r²SCAN predicts that BaPtP (space group P21/c) has a DOS at the Fermi level of 0.043 per eV per atom.
r2SCAN+D4 gives trigonal TaSeS (space group P3m1, trigonal) a DOS at the Fermi level of 0.54 per eV per atom.
r²SCAN gives hexagonal Ti2W4Al2C5 (titanium tungsten aluminum carbide) (space group P-6m2, hexagonal) a DOS at the Fermi level of 0.16 per eV per atom.
r²SCAN gives tetragonal CsYNi4As4 (cesium yttrium nickel arsenide) (space group P4/mmm, tetragonal) a DOS at the Fermi level of 0.48 per eV per atom.
r2SCAN+rVV10 gives Pd4Pb5 (space group R3m) a DOS at the Fermi level of 0.471 per eV per atom.
r²SCAN gives hexagonal Nb2MoB6 (niobium molybdenum boride) (space group P6/mmm, hexagonal) a DOS at the Fermi level of 0.32 per eV per atom.